DFT results

Calculations on Ba2CeAlS5 (No. 36) with r2SCAN+rVV10 yield an energy above hull (E_hull) of 37 meV atom⁻¹, a cohesive energy per atom of 5.26 eV per atom and a density ρ of 4.13 g cm⁻³.